Computed values

AsH3 adsorbed on bare Ta(110), coverage 0.81 per nm², reacted: split into As (on Ta) and 3 × H (on Ta), 3 As-H bonds opened / r2SCAN+rVV10 / shortest bond length between an As atom of the adsorbate and an Ta atom of the surface: 2.53 Å / shortest bond length between an H atom of the adsorbate and an Ta atom of the surface: 1.99 Å